Calculated properties

DFT (PBEsol) gives ordered Si₀.₅Ge₂.₅N₄ (space group Pm) (+1.8% shear strain between [001] and [010]) (remark: doubtful: two programs disagree under PBEsol) a harmonic average of the effective mass of holes over crystal directions of 7.081 mₑ.

r2SCAN+rVV10 gives C₃₄H₁₆ (space group P2₁/c) a harmonic average of the effective mass of holes over crystal directions of 2.478 mₑ.